Computed values

| formula | case | theory | remark | in-plane IR intensity per cell (x + y) [km/mol] |
|---|---|---|---|---|
| amorphous SiO2 with 4.1 OH per nm² | band of the rock of CH3 bonded to Si (mixed with the torsion of OH bonded to Si; the 2nd highest in wavenumber of 3 such; one mode per cell) at the reacting site after the step O-H* + SiMe3(OMe) → O-SiMe2(OMe)* + CH4, 1.5 nm² cell | PBEsol | not checked against measurements; one small patch, and a learned potential made the glass; the product may have lower forms; rough, from few k-points | 2.4 |